First-principles data

AsBa$_2$LaO$_6$ (Fm-3m) by DD-RSH-CAM => calculated energy gap 7.1 eV
As$_2$KMg$_2$Na (P4mm) by r²SCAN => calculated energy gap 1.6 eV
AuPd$_2$Zn$_3$ (P4/mmm), under biaxial strain of +1.5% in the (001) plane, other dimensions fixed by HSE06 => calculated energy gap 0.0 eV
MgTiAu2Si2 (P-6m2) by GGA-PBEsol => calculated energy gap 0.0 eV
M-type lutetium orthotantalate (C2/c), under biaxial strain of -2.4% in the (001) plane, other dimensions fixed by HSE06 => calculated energy gap 5.7 eV
Br$_4$RaSr (R-3m), +2% biaxial strain parallel to (0001) by LDA => calculated energy gap 3.7 eV
CaCu$_2$SSe$_3$Sn (Cm) by HSE03 => calculated energy gap 1.4 eV
NSnZr$_2$ (P6$_3$/mmc) by HSE12s => calculated energy gap 0.0 eV
HfIn$_2$MgO$_6$ (R3), ε_[11-20] = -4.5%, uniaxial by r²SCAN => calculated energy gap 3.2 eV
AgGa$_2$Ni$_2$ (P-3m1), constrained to the Pt$_2$AgGa$_2$ lattice by LDA => calculated energy gap 0.0 eV
AsFr$_2$P$_2$ (Fmmm) by GGA-PBEsol => calculated energy gap 0.5 eV
NiPtRuW (Pmmm) by GGA-PBEsol => calculated energy gap 0.0 eV